crystal, case, theory, length of the shortest bond between central Au and ligand Cl [angstrom], largest Au–Cl separation between centre and ligand [angstrom], smallest Cl–Au–Cl bond angle [°], maximum Cl-Au-Cl angle [°]
gaseous AuCl3⁻, "doublet, anion of: gold trichloride", ωB97X-D3(BJ), 2.307, 2.397, 99, 162